{"formula": "the gas-phase reaction InMe2(OtBu) → InMe2(OH) + Me2C=CH2", "xc": "transition-state theory on CCSD(T)//PBE0-D3(BJ)", "remark": "not checked against measurements", "log10 of the high-pressure-limit rate constant in s⁻¹ at 200 °C": -14.3, "log10 of the high-pressure-limit rate constant in s⁻¹ at 300 °C": -9.4, "log10 of the high-pressure-limit rate constant in s⁻¹ at 400 °C": -5.9}